Calculated properties

Q: What does DFT-LDA give for Fe2Co3Ag3 in P4mm (+0.75% uniaxial strain along [001])?
A: The electronic DOS in a window of about ±0.2 eV centered on the Fermi energy is 0.790 states/eV per atom, the highest spin moment of any atom is 2.735 μB, the E(ε) − E(0) is 0.149 meV atom⁻¹ and the uniaxial stress (tension positive) is 0.647 GPa.

Task: estimate the DFT (PBEsol) result for GeSiCSn in Cm (at 20 GPa).
Answer: electronic DOS in a window of about ±0.2 eV centered on the Fermi energy 0.281 states/eV per atom